Calculated properties

With r2SCAN+rVV10, we obtain for the band of the umbrella of CH3 bonded to C (2 modes per cell) at the reacting site after the step O-H* + Hf(MeCp)2Me(OMe) → O-Hf(MeCp)2(OMe)* + CH4 on α-cristobalite SiO2(101) surface with 4.9 single silanol groups per nm² (1.6 nm² cell) (remark: not checked against measurements; the product may have lower forms) an infrared intensity (per cell, field normal to the surface) of 1.8 km/mol.

With r2SCAN+rVV10, we obtain for the band of the antisymmetric deformation of SiH3 bonded to Ge (2 modes per cell) at the reacting site after the step SiH3Cl(g) → SiH3* + Cl* (at neighbouring atoms of two dimers in one row (bare Ge and bare Ge)) on Si(001)-2×1 with adsorbed H on all spectator sites (2.4 nm² cell) (remark: not checked against measurements; this method's intensities are noisy on Si and Ge, and weak ones by twofold or more; the product may have lower forms) an infrared intensity (per cell, field normal to the surface) of 2.9 km/mol.

With rev-vdW-DF2, we obtain for the band of the antisymmetric deformation of CH3 bonded to C (mixed with the umbrella of CH3 bonded to O; antisymmetric deformation of CH3 bonded to O; 5 modes per cell) at the reacting site after the step N-H* + Hf(MeCp)2Me(OMe) → N-Hf(MeCp)2(OMe)* + CH4 on β-Si3N4(0001) with 6.0 NH2 and 6.0 NH per nm² (1.5 nm² cell) (remark: not checked against measurements; the product may have lower forms) an infrared intensity (per cell, field normal to the surface) of 9.2 km/mol.